{"compound": "Ta₂MoSi₂C₅", "space_group": "No. 156", "system": "neutral carbon-on-molybdenum antisite (CMo), supercell size: 40 atoms", "method": "HSE06", "average DOS within approximately ±0.4 eV of the Fermi level [states/eV per atom]": 0.272}
{"compound": "Ba₅InAl₅", "space_group": "No. 187", "system": "neutral hydrogen interstitial defect (Hᵢ), supercell size: 33 atoms", "method": "r²SCAN", "average DOS within approximately ±0.4 eV of the Fermi level [states/eV per atom]": 0.555}
{"compound": "Mg4Pt2GaSi", "space_group": "P-6m2", "system": "neutral Pt vacancy (next to 3 Ga), 32-atom cell", "method": "M11-L", "average DOS within approximately ±0.4 eV of the Fermi level [states/eV per atom]": 0.205}
{"compound": "Hf₃S₄Te₂", "space_group": "No. 164", "method": "rev-vdW-DF2", "average DOS within approximately ±0.4 eV of the Fermi level [states/eV per atom]": 0.219}
{"compound": "beta-tungsten monoboride", "system": "phosphorus on the boron site (PB), x_P = 12.5%", "method": "r²SCAN", "average DOS within approximately ±0.4 eV of the Fermi level [states/eV per atom]": 0.354}
{"compound": "Ti₃Sn", "space_group": "No. 221", "system": "calcium on the tin site (CaSn), 1 out of 8", "method": "TM", "average DOS within approximately ±0.4 eV of the Fermi level [states/eV per atom]": 1.397}
{"compound": "Co₃Si", "space_group": "No. 194", "method": "SG4", "average DOS within approximately ±0.4 eV of the Fermi level [states/eV per atom]": 1.353}
{"compound": "CaRh₃O₄", "space_group": "No. 223", "system": "fluorine on the oxygen site (FO), 1 out of 16", "method": "PBEsol", "average DOS within approximately ±0.4 eV of the Fermi level [states/eV per atom]": 0.804}
{"compound": "Ti₃TaIn₂", "space_group": "No. 123", "system": "vanadium on the tantalum site, 1 out of 4", "method": "r²SCAN", "average DOS within approximately ±0.4 eV of the Fermi level [states/eV per atom]": 0.800}
{"compound": "SnSi3CGe3", "space_group": "Pmm2", "system": "N substituting for C, 1 in 4", "method": "LDA", "average DOS within approximately ±0.4 eV of the Fermi level [states/eV per atom]": 0.166}
{"compound": "TiNi₉Si₂", "space_group": "No. 123", "system": "neutral nickel vacancy (VNi) (site 2 of 4), supercell size: 48 atoms", "method": "SG4", "average DOS within approximately ±0.4 eV of the Fermi level [states/eV per atom]": 0.606}
{"compound": "CuAuSn", "space_group": "F-43m", "method": "r2SCAN+rVV10", "average DOS within approximately ±0.4 eV of the Fermi level [states/eV per atom]": 0.335}
{"compound": "Ti6C3N2", "space_group": "C2/m", "system": "B substituting for C (site 1 of 2), 1 in 9", "method": "PBEsol", "average DOS within approximately ±0.4 eV of the Fermi level [states/eV per atom]": 0.354}
{"compound": "potassium trifluoroargentate(II)", "space_group": "No. 140", "method": "LDA", "average DOS within approximately ±0.4 eV of the Fermi level [states/eV per atom]": 0.269}
{"compound": "TiIrSi", "space_group": "No. 157", "system": "neutral titanium vacancy (VTi), supercell size: 27 atoms", "method": "r²SCAN", "remark": "doubtful: the average over energy may be far from the value at the Fermi level itself, and can even change the other way", "average DOS within approximately ±0.4 eV of the Fermi level [states/eV per atom]": 0.514}
{"compound": "Nb₄IrRhAl₆", "space_group": "No. 164", "method": "LDA", "average DOS within approximately ±0.4 eV of the Fermi level [states/eV per atom]": 0.562}
{"compound": "Fe₅Si₃", "space_group": "No. 193", "system": "lithium on the iron site (LiFe) (8-fold site), x_Li = 10%", "method": "HSE06", "average DOS within approximately ±0.4 eV of the Fermi level [states/eV per atom]": 0.208, "spin polarization around the Fermi energy [%]": -16.52, "net spin magnetisation per cell [Bohr magnetons]": 19.01, "maximum spin magnetic moment on a single atom [Bohr magnetons]": 2.656}
{"compound": "ScSe", "space_group": "Cmcm", "method": "PBEsol", "average DOS within approximately ±0.4 eV of the Fermi level [states/eV per atom]": 0.476}
{"compound": "ZrIr₅P", "space_group": "No. 123", "method": "r²SCAN", "average DOS within approximately ±0.4 eV of the Fermi level [states/eV per atom]": 0.524}
{"compound": "ZrMo₂Ga₄", "space_group": "No. 139", "method": "vdW-DF-cx", "average DOS within approximately ±0.4 eV of the Fermi level [states/eV per atom]": 0.532}
{"compound": "BaSrTaNbO₆", "space_group": "No. 216", "method": "r²SCAN", "average DOS within approximately ±0.4 eV of the Fermi level [states/eV per atom]": 0.262}
{"compound": "PtAu₃", "space_group": "No. 25", "system": "nickel on the gold site (NiAu) (site 1 of 3), 1 out of 24", "method": "r²SCAN", "average DOS within approximately ±0.4 eV of the Fermi level [states/eV per atom]": 0.521}
{"compound": "Nb₄ZnAlC₂", "space_group": "No. 187", "method": "PBEsol", "average DOS within approximately ±0.4 eV of the Fermi level [states/eV per atom]": 0.433}
{"compound": "NiAu₃As₈", "space_group": "No. 148", "system": "neutral arsenic vacancy (VAs) (next to 1 As, 2 Au and 1 Ni), supercell size: 24 atoms", "method": "optB88-vdW", "average DOS within approximately ±0.4 eV of the Fermi level [states/eV per atom]": 0.429}